DFT results

Ga4AlN2As3 (R3m), +0.5% biaxial strain in the (0001) plane | PET-OMat-S (machine-learned potential) | lowest optical phonon at the zone centre (negative if imaginary): 43.87 cm⁻¹